Computed values

Calculations on the S_F defect in alpha-AlF₃ (growth conditions chosen to minimise the dopant's formation energy, chemical potentials of 0 eV (S) and -4.13 eV (F) referenced to the elements) with r²SCAN with HSE06 band edges (remark: not checked against measurements) yield a formation energy with Fermi level at valence band top (charge +1) of -0.76 eV, a formation energy with Fermi level at valence band top (charge 0) of 2.92 eV, a formation energy with Fermi level at valence band top (charge -1) of 9.43 eV and a formation energy with Fermi level in mid gap of 2.92 eV.
With rev-vdW-DF2, we obtain for CH₃CH₂C on N-terminated ε-TaN(101̄1) a shortest bond from adsorbate C to surface Ta of 2.20 Å, a longest C-C bond length within the adsorbate of 1.53 Å and a longest C-H bond length within the adsorbate of 1.12 Å.
With HSE06 (partly with r²SCAN force constants) + T-matrix and Boltzmann transport, we obtain for the Cl_O defect in MgO (charge state +1, free-carrier scattering neglected, defect concentration 1 × 10²⁰ cm⁻³) (remark: the same calculation in r2SCAN missed its lab check on dopants that give free carriers; the defect's scattering is probably a little low) a reduction of the lattice thermal conductivity at 300 K of 19 % and an added thermal resistivity at 300 K of 4.3 m K/kW.
Calculations on the reaction [C2H3O2]* + Zr(NMe2)4 → NMe2* + [C2H3O2]Zr(NMe2)3 (Zr(NMe2)4 = tetrakis(dimethylamido)zirconium) at a full inhibitor layer of acetic acid (bound by AcOH + OH* → C2H3O2* + H2O; 3.4 per nm²) on OH-terminated amorphous SiO₂ (4.1 OH nm⁻²) (1.45 nm² surface unit cell, gas-phase pressure of 10 Pa) with transition-state theory on r²SCAN+rVV10 (remark: not checked against measurements; one patch of a glass that a learned potential made; the slab has a lower form; with estimated vibrations) yield a Arrhenius activation energy of desorption of the gaseous product (250 °C) of 0.87 eV, a log10 of the prefactor of desorption of the gaseous product in s⁻¹ (250 °C) of 21.1 and a log10 of the rate constant of desorption of the gaseous product in s⁻¹ (250 °C) of 12.7.